Simulation summary

formula; space group; functional; result
Ba2FeLaO6; Fm-3m, No. 225; r²SCAN+U; "magnitude of the La quadrupole coupling constant 0.197 MHz; highest zero-field quadrupole resonance frequency of the La nuclei 0.042 MHz; V_zz(Fe) -0.025 ×10²¹ V/m²; EFG asymmetry (Fe) 0.00; V_zz(O) 9.00 ×10²¹ V/m²; EFG asymmetry (O) 0.00"
Ba2Ca2P2O; I4/mmm; r²SCAN+rVV10; "magnitude of the Ca quadrupole coupling constant 5.29 MHz; highest zero-field quadrupole resonance frequency of the Ca nuclei 1.13 MHz; V_zz(P) -0.128 ×10²¹ V/m²; EFG asymmetry (P) 0.00; V_zz(O) 1.57 ×10²¹ V/m²; EFG asymmetry (O) 0.00"
Hf2InPd2Sb; I-42d, No. 122; r2SCAN meta-GGA; "magnitude of the In quadrupole coupling constant 22.3 MHz; highest zero-field quadrupole resonance frequency of the In nuclei 3.72 MHz; V_zz(Sb) 2.48 ×10²¹ V/m²; EFG asymmetry (Sb) 0.00; magnitude of the Sb quadrupole coupling constant 32.6 MHz; highest zero-field quadrupole resonance frequency of the Sb nuclei 9.78 MHz"
MnCuZn2; P4/mmm; r2SCAN meta-GGA; "magnitude of the Cu quadrupole coupling constant 7.67 MHz; highest zero-field quadrupole resonance frequency of the Cu nuclei 3.83 MHz; V_zz(Zn) -0.96 ×10²¹ V/m²; EFG asymmetry (Zn) 0.00; magnitude of the Zn quadrupole coupling constant 2.82 MHz; highest zero-field quadrupole resonance frequency of the Zn nuclei 0.847 MHz"
CaLaMg10; Pmmm; r2SCAN meta-GGA; "magnitude of the La quadrupole coupling constant 7.48 MHz; highest zero-field quadrupole resonance frequency of the La nuclei 1.57 MHz"
Sr2La4As3N2; I4/mmm; r²SCAN+rVV10; "magnitude of the La quadrupole coupling constant 135 MHz; highest zero-field quadrupole resonance frequency of the La nuclei 28.7 MHz; V_zz(N) 2.16 ×10²¹ V/m²; EFG asymmetry (N) 0.00; magnitude of the N quadrupole coupling constant 1.07 MHz; highest zero-field quadrupole resonance frequency of the N nuclei 0.802 MHz"
InIrTi; C2/m, No. 12; r2SCAN meta-GGA; "magnitude of the In quadrupole coupling constant 229 MHz; highest zero-field quadrupole resonance frequency of the In nuclei 37.9 MHz"
CrLi2MnO8P2; P21/m, No. 11; r²SCAN+U; "magnitude of the Cr quadrupole coupling constant 30.4 MHz; highest zero-field quadrupole resonance frequency of the Cr nuclei 15.3 MHz"
Ca4MnO5; I4/m, No. 87; r²SCAN+U; "magnitude of the Mn quadrupole coupling constant 18.0 MHz; highest zero-field quadrupole resonance frequency of the Mn nuclei 5.40 MHz"
Na3MnCr2S6; C2/m; r2SCAN meta-GGA; "magnitude of the Cr quadrupole coupling constant 5.03 MHz; highest zero-field quadrupole resonance frequency of the Cr nuclei 2.64 MHz"
Cl5CsPuRb2; Immm, No. 71; r²SCAN+U; "magnitude of the Rb quadrupole coupling constant 9.96 MHz; highest zero-field quadrupole resonance frequency of the Rb nuclei 5.01 MHz"
CaLa3VO8; Cmcm; r2SCAN meta-GGA; "magnitude of the V quadrupole coupling constant 3.58 MHz; highest zero-field quadrupole resonance frequency of the V nuclei 0.754 MHz"
ordered Hf0.5Zr0.5Nb; Cmm2, No. 35; r2SCAN meta-GGA; "magnitude of the Zr quadrupole coupling constant 22.9 MHz; highest zero-field quadrupole resonance frequency of the Zr nuclei 6.86 MHz"
CoNi2Se4; P-1, No. 2; r2SCAN meta-GGA; "magnitude of the Co quadrupole coupling constant 11.9 MHz; highest zero-field quadrupole resonance frequency of the Co nuclei 2.33 MHz"
GeNiU; Pnma, No. 62; r2SCAN meta-GGA; "magnitude of the Ge quadrupole coupling constant 14.0 MHz; highest zero-field quadrupole resonance frequency of the Ge nuclei 2.29 MHz"
NaVO(AsO4); P21/c; r²SCAN+U; "magnitude of the V quadrupole coupling constant 3.40 MHz; highest zero-field quadrupole resonance frequency of the V nuclei 0.727 MHz; V_zz(As) -1.49 ×10²¹ V/m²; EFG asymmetry (As) 0.17; magnitude of the As quadrupole coupling constant 11.2 MHz; highest zero-field quadrupole resonance frequency of the As nuclei 5.61 MHz"
GaInO5Sr2; Cmc21, No. 36; r2SCAN meta-GGA; "magnitude of the Ga quadrupole coupling constant 13.2 MHz; highest zero-field quadrupole resonance frequency of the Ga nuclei 7.11 MHz"
BaBi4Br2O6; I4/mmm, No. 139; r²SCAN+rVV10; "magnitude of the Br quadrupole coupling constant 46.2 MHz; highest zero-field quadrupole resonance frequency of the Br nuclei 23.1 MHz"
Cl4STl6; P4/mnc, No. 128; r²SCAN+rVV10; "magnitude of the Cl quadrupole coupling constant 1.94 MHz; highest zero-field quadrupole resonance frequency of the Cl nuclei 1.09 MHz"
Ge3La4; I-43d, No. 220; r2SCAN meta-GGA; "magnitude of the Ge quadrupole coupling constant 21.3 MHz; highest zero-field quadrupole resonance frequency of the Ge nuclei 3.55 MHz"
PdSbTi; Pnma, No. 62; r2SCAN meta-GGA; "magnitude of the Pd quadrupole coupling constant 14.8 MHz; highest zero-field quadrupole resonance frequency of the Pd nuclei 3.95 MHz; V_zz(Sb) 8.05 ×10²¹ V/m²; EFG asymmetry (Sb) 0.39; magnitude of the Sb quadrupole coupling constant 106 MHz; highest zero-field quadrupole resonance frequency of the Sb nuclei 30.8 MHz"
Zn3Zr; P63/mmc, No. 194; r2SCAN meta-GGA; "magnitude of the Zn quadrupole coupling constant 13.2 MHz; highest zero-field quadrupole resonance frequency of the Zn nuclei 3.68 MHz"
Ac3Cl3O6U; P63/m, No. 176; r2SCAN meta-GGA; "magnitude of the O quadrupole coupling constant 0.730 MHz; highest zero-field quadrupole resonance frequency of the O nuclei 0.206 MHz; V_zz(Cl) -1.96 ×10²¹ V/m²; EFG asymmetry (Cl) 0.48; magnitude of the Cl quadrupole coupling constant 3.87 MHz; highest zero-field quadrupole resonance frequency of the Cl nuclei 2.01 MHz"
Au2Bi2In2Pt; C2/m, No. 12; r²SCAN+rVV10; "magnitude of the Bi quadrupole coupling constant 217 MHz; highest zero-field quadrupole resonance frequency of the Bi nuclei 36.2 MHz"
NiCoGeO4; Imma; r²SCAN+U; "magnitude of the Co quadrupole coupling constant 115 MHz; highest zero-field quadrupole resonance frequency of the Co nuclei 24.5 MHz; V_zz(Ge) -0.154 ×10²¹ V/m²; EFG asymmetry (Ge) 0.80; magnitude of the Ge quadrupole coupling constant 0.729 MHz; highest zero-field quadrupole resonance frequency of the Ge nuclei 0.115 MHz"
BaSrAu2Ga2; P-3m1; r2SCAN meta-GGA; "magnitude of the Sr quadrupole coupling constant 15.7 MHz; highest zero-field quadrupole resonance frequency of the Sr nuclei 2.61 MHz; V_zz(Ga) 10.6 ×10²¹ V/m²; EFG asymmetry (Ga) 0.00; magnitude of the Ga quadrupole coupling constant 43.9 MHz; highest zero-field quadrupole resonance frequency of the Ga nuclei 21.9 MHz"
ZrMn6GaGe5; P-6m2; r2SCAN meta-GGA; "magnitude of the Mn quadrupole coupling constant 42.6 MHz; highest zero-field quadrupole resonance frequency of the Mn nuclei 12.1 MHz; V_zz(Ga) -9.15 ×10²¹ V/m²; EFG asymmetry (Ga) 0.00; magnitude of the Ga quadrupole coupling constant 37.8 MHz; highest zero-field quadrupole resonance frequency of the Ga nuclei 18.9 MHz"
NaSrScCl6; P-31c; r²SCAN+rVV10; "magnitude of the Sr quadrupole coupling constant 26.0 MHz; highest zero-field quadrupole resonance frequency of the Sr nuclei 4.34 MHz; V_zz(Sc) 0.061 ×10²¹ V/m²; EFG asymmetry (Sc) 0.00; magnitude of the Sc quadrupole coupling constant 0.326 MHz; highest zero-field quadrupole resonance frequency of the Sc nuclei 0.070 MHz"
Mg2PtSr2; C2/c, No. 15; r2SCAN meta-GGA; "magnitude of the Mg quadrupole coupling constant 8.04 MHz; highest zero-field quadrupole resonance frequency of the Mg nuclei 2.30 MHz"
Al2MgZn4; I4/mmm, No. 139; r2SCAN meta-GGA; "magnitude of the Zn quadrupole coupling constant 3.35 MHz; highest zero-field quadrupole resonance frequency of the Zn nuclei 0.989 MHz; V_zz(Al) -1.60 ×10²¹ V/m²; EFG asymmetry (Al) 0.00; magnitude of the Al quadrupole coupling constant 5.67 MHz; highest zero-field quadrupole resonance frequency of the Al nuclei 1.70 MHz"
CuBr2; C2/m; r²SCAN+U+rVV10; "magnitude of the Br quadrupole coupling constant 191 MHz; highest zero-field quadrupole resonance frequency of the Br nuclei 96.5 MHz"
C10H22Br2N2; C2/c, No. 15; r²SCAN+rVV10; "magnitude of the Br quadrupole coupling constant 71.7 MHz; highest zero-field quadrupole resonance frequency of the Br nuclei 36.1 MHz"